Ba5NbN5 (Pbcm) / r²SCAN / shear modulus: 23.3 GPa / modulus of elasticity in tension: 62.5 GPa / Poisson ratio: 0.34 / density: 5.77 g/cc / bulk modulus: 66.2 GPa / universal elastic anisotropy index: 0.20
orthorhombic CuLaCaSe3 (#63) / r2SCAN+rVV10 / shear modulus: 22.7 GPa / modulus of elasticity in tension: 59.2 GPa / Poisson ratio: 0.31 / density: 5.34 g/cc / bulk modulus: 50.4 GPa / universal elastic anisotropy index: 1.7
tetragonal InYLa2C (#123) / r²SCAN / shear modulus: 45.6 GPa / modulus of elasticity in tension: 111 GPa / Poisson ratio: 0.21 / density: 5.98 g/cc / bulk modulus: 64.3 GPa / universal elastic anisotropy index: 0.12
Sr4MgIn3 (R-3m) / r²SCAN / shear modulus: 18.6 GPa / modulus of elasticity in tension: 45.8 GPa / Poisson ratio: 0.23 / density: 4.39 g/cc / bulk modulus: 28.3 GPa / universal elastic anisotropy index: 2.0
orthorhombic In4S3 (#58) / r2SCAN+rVV10 / shear modulus: 19.9 GPa / modulus of elasticity in tension: 50.5 GPa / Poisson ratio: 0.27 / density: 5.20 g/cc / bulk modulus: 35.0 GPa / universal elastic anisotropy index: 0.53
Cs2NpO4 (I4/mmm) / r²SCAN / shear modulus: 24.0 GPa / modulus of elasticity in tension: 61.1 GPa / Poisson ratio: 0.27 / density: 6.58 g/cc / bulk modulus: 40.0 GPa / universal elastic anisotropy index: 3.1
monoclinic NiMnO4B (#7) / r2SCAN+U / shear modulus: 73.8 GPa / modulus of elasticity in tension: 192 GPa / Poisson ratio: 0.30 / density: 4.68 g/cc / bulk modulus: 155 GPa / universal elastic anisotropy index: 0.74
monoclinic Fe2ZrScGe2C (#8) / r²SCAN / shear modulus: 79.1 GPa / modulus of elasticity in tension: 199 GPa / Poisson ratio: 0.26 / density: 6.52 g/cc / bulk modulus: 137 GPa / universal elastic anisotropy index: 0.44